Calculations on the etch step (*O)SiF3 + F(g) → *O• + SiF4(g) (F• breaking the last Si-O back bond, from the Si side; once the site has reacted with 1 HF) on α-quartz SiO2(0001) with 9.7 F per nm² (1.44 nm² cell) with transition-state theory on RPBE//r²SCAN+rVV10 (remark: r2SCAN+rVV10 missed its lab check on barriers; semilocal DFT tends to lower or remove radicals' barriers) yield a log10 of the rate of crossing the barrier in s⁻¹ (from the gas at 1 Torr, per free site, 25 °C) of 1.2, a log10 of the rate of crossing the barrier in s⁻¹ (from the gas at 1 Torr, per free site, 250 °C) of 2.4 and a log10 of the rate of crossing the barrier in s⁻¹ (from the gas at 1 Torr, per free site, 600 °C) of 3.1. Calculations on a Fe-for-Hf substitution (Fe(Hf)) in hafnon (hafnium(IV) silicate) (charge -1, spin 5/2, about D2d symmetry, nucleus: Si with 4 O at 1.62 to 1.63 Å, 3.56 Å from the atom with the most spin, mean of 4 alike) with DD-PBE0 on HSE06 geometries yield a net spin on the atom (in its Voronoi cell) of 0.005 electrons. Calculations on rutile TiO2 with 2 Al for Ti and 1 O vacancy in 8 formula units (lowest arrangement found, (110) film clamped to the lattice of MoO2, space group P1, the ideal rutile cell's axes a ≤ b) with PBEsol (remark: not checked against measurements; the film keeps a shear from its dopants' order) yield a lattice constant a of 4.721 Å, a lattice constant b of 4.730 Å and a lattice constant c of 2.774 Å. With r²SCAN ΔSCF on r²SCAN+rVV10 geometries, we obtain for a Hf atom (bonded to 4 N, and to P of the surface) of intact adsorbed Hf(NMe2)4 on clean InP(110) (adsorbed at a surface density of 0.68 × 10¹⁴ per cm²) (remark: not checked against measurements; less sure for a transition metal in a compound) a core-level Hf 4f7/2 binding-energy shift (relative to Hf bonded to 4 N in gaseous Hf(NMe2)4) of 0.59 eV, an initial-state part of the Hf 4f7/2 shift (relative to Hf bonded to 4 N in gaseous Hf(NMe2)4) of 2.01 eV and a final-state (screening) part of the Hf 4f7/2 shift (relative to Hf bonded to 4 N in gaseous Hf(NMe2)4) of -1.42 eV. Calculations on Cl on O's site in amorphous In2O3 (at an O site originally bonded to In at 2.10 Å, In at 2.18 Å, In at 2.21 Å, In at 2.22 Å, Fermi level at the conduction band minimum, against ½Cl2 and ½O2) with HISS (remark: a learned potential made the glass; not checked against measurements; one site in one model; includes a lasting rearrangement of the glass) yield a formation energy (charge +1) of 1.17 eV. With HSE06 on r²SCAN geometries, we obtain for a Zn atom (bonded to 4 O; 2.57 Å from the defect) at interstitial H (charge +1; as a hydroxyl; nearest metals Zn at 2.3 Å, Zn at 2.5 Å, Zn at 2.5 Å, Zn at 2.6 Å and Zn at 2.7 Å) in a-GaZnO (Ga:Zn = 1:5) (remark: such values missed their lab check; a learned potential made the glass) a quadrupole coupling C_Q of ⁶⁷Zn of -20.4 MHz. With harmonic transition-state theory on r²SCAN+rVV10//rev-vdW-DF2, we obtain for surface decomposition of SiI2CH3* to SiICH3* + I* on the Si termination of Mo5Si3(110) (remark: the same calculation in rev-vdW-DF2 missed its lab check on barriers) a log10 of the forward rate constant in s⁻¹ (200 °C) of 10.6, a log10 of the forward rate constant in s⁻¹ (300 °C) of 11.0, a log10 of the forward rate constant in s⁻¹ (400 °C) of 11.2 and a log10 of the backward rate constant in s⁻¹ (300 °C, per site at unit coverages) of 0.0. With r²SCAN, we obtain for an Ag-for-Ga substitution (Ag(Ga)) in zinc-blende gallium monoarsenide (global-minimum configuration found for each charge state) a relaxation volume (charge -2, Fermi level at the valence band top) of 7.1 Å³, a relaxation volume (charge -2, Fermi level at the conduction band bottom) of -28.4 Å³, a slope of the formation energy with tensile biaxial strain in the (001) plane (charge -2, Fermi level at the valence band top) of -37 meV/% and a slope of the formation energy with tensile strain under uniaxial stress along [110] (charge -2, Fermi level at the valence band top) of -18 meV/%. Calculations on the band of the Ge-S stretch of SH bonded to Ge (2 modes per cell) at the reacting site before the step S-H* + HfCl4 → S-HfCl3* + HCl on fully passivated Ge(100)-2×1 with one SH on each dimer atom along one side of the row and one H on each along the other (simulation cell of 1.3 nm²) with PBEsol (remark: not checked against measurements; rough, from few k-points) yield an infrared intensity (per cell, summed over both in-plane directions) of 35 km/mol. With LC-ωPBE-D3(BJ)/SMD//B3LYP-D4, we obtain for the aqueous cleavage of the Ti-N bond of Ti(OOH)(OH)2-NHTi(OH)3 (a cluster model of titanium nitride in peroxide) by acid hydrolysis with H3O⁺ (3 additional explicit water molecules, 1 M etchant, hydrolysis) (remark: this method missed its lab check; includes the metal's uptake of water; the metal may hold too few waters; forms with a further bridge, which can be much lower, were left out) a Gibbs energy of the reactant complex relative to the separated reactants (25 °C) of -29.3 kJ/mol, a Gibbs energy of the transition state relative to the separated reactants (Ti-N breaks, 25 °C) of 2.8 kJ/mol and a Gibbs energy of the product complex relative to the separated reactants (25 °C) of -100.6 kJ/mol. With TASK, we obtain for an O vacancy near the interface of an amorphous HfO2 layer on a MoS2 monolayer (interface 2, depth 6.1 Å into a-HfO2, 3 hafnium neighbors) (remark: one site in one model; one charge is only metastable; the same calculation in HSE06 missed its lab check) a transition level above valence band of monolayer MoS2 (+1/0) of 3.02 eV. Calculations on rs-GaN doped with 18.8 cat.% Mg and compensated by V_N on 6.25% of the N sites (zero stress, one Ga39Mg9N45 special quasirandom structure (SQS)) with r²SCAN+rVV10 (remark: this method missed its lab check) yield an energy relative to the wurtzite phase of 440.1 meV per formula unit. With rev-vdW-DF2, we obtain for interstitial F beneath the N-terminated (10-11) surface of ε-TaN (F coverage 4.8 atoms/nm² (4 per cell), most weakly bound atom at its most stable site 2.15–4.3 Å below the surface, the rest staying adsorbed) a largest displacement of a host atom (in the cell, from all its F atoms together) of 0.20 Å and a strain energy of the host lattice (in the cell, from all its F atoms together) of 1.63 eV. Calculations on a surface O atom (bonded to 3 La, and to Zr of the adsorbate; 0.1 Å below the adsorbate-free surface's top heavy atom) beside the adsorbed product of the step O-H* + O-Zr(C5H5)(NMe2)2* → (O)2Zr(C5H5)(NMe2)* + HNMe2 (earlier: ZrCp(NMe2)3 binds at O-H and loses NMe2 as HNMe2) on (0001) face of hexagonal-phase La2O3 after hydroxylation, with OH at an areal density of 10.0 nm⁻² (adsorbed at a surface density of 0.83 × 10¹⁴ per cm²) with r²SCAN ΔSCF on r²SCAN+rVV10 geometries (remark: its lab check passed, but had no case like this; one of several forms of this termination; the surface is metastable, as it has a lower form; the substrate's O line converged slowly; the product may have lower forms; a little less sure, as it converged slowly) yield a core-level O 1s binding-energy shift (relative to the substrate's own line) of 0.57 eV and a final-state (screening) part of the O 1s shift (relative to the substrate's own line) of 0.17 eV. Calculations on the reaction Si-O + HBr → Si-Br + H-O of one molecule with one Si-O bond in glassy Hf2Si2O5N2 (minimum over the sampled bonds of this type) with r²SCAN on r²SCAN+rVV10 geometries (remark: barely checked against measurements; a learned potential made the glass; probably about 0.2 eV too low, to judge by coupled cluster on molecules; the search is unsure in glasses with a metal; the molecule may have easier ways to react; the attacked bond doesn't fully break) yield a transition-state energy (relative to the free gas and the empty glass) of 1.26 eV. With HSE06, we obtain for S on N's site next to a vacancy of Al in wurtzite AlN (P63mc) (charge -1, spin 1/2, about C1 symmetry, nucleus: Al with 4 N at 1.87 to 1.89 Å, 1.89 Å from the atom with the most spin) (remark: the isotropic part lacks core polarization) a principal ²⁷Al hyperfine value (smallest in size) of -23.3 MHz, a principal ²⁷Al hyperfine value (middle in size) of -26.8 MHz and a principal ²⁷Al hyperfine value (largest in size) of -27.2 MHz.